Simulation summary

compound; symmetry; method; net magnetic moment μ [μ_B/atom]
triclinic strontium copper tungsten oxide SrCuW₂O₈; P1̄, no. 2; DFT-r2SCAN; 0.00
triclinic silver lead indium fluoride Ag₂PbInF₈; P1̄, no. 2; DFT-r2SCAN; 0.08
tetragonal manganese protactinium molybdenum oxide MnPa₂MoO₈; I4̄m2, no. 119; r2SCAN+U; 0.25
Ce3InS6; P21212; DFT-r2SCAN; 0.10
rhombohedral sodium lithium palladium fluoride NaLiPd₂F₆; R3, no. 146; DFT-r2SCAN; 0.00
monoclinic Eu₃Ge₂As₄; P2₁/c, no. 14; r2SCAN+rVV10; 2.32
CdFeSn(PO4)3; R3c; r2SCAN+U; 0.00
Mn2NiCuN; P4/mmm; DFT-r2SCAN; 0.00
tetragonal Ti-Mn-Al compound Ti₃Mn₄Al; P4/mmm, no. 123; DFT-r2SCAN; 0.00
orthorhombic scandium aluminum boride Sc₃Al₂B₂; Cmmm, no. 65; DFT-r2SCAN; 0.00
Mo3Cr2MnB4; Amm2; DFT-r2SCAN; 0.00
orthorhombic gadolinium molybdenum oxide Gd₄Mo₄O₁₁; Pbam, no. 55; r2SCAN+U; 0.00
tetragonal Ti-Ni-Al compound TiNi₉Al₂; P4/mmm, no. 123; DFT-r2SCAN; 0.14
KIn2PuI6; R3; r2SCAN+U; 0.50
monoclinic vanadium iron germanide V₂FeGe; P2₁/m, no. 11; DFT-r2SCAN; 0.56
Eu2MgNpO6; C2/m; r2SCAN+U; 1.50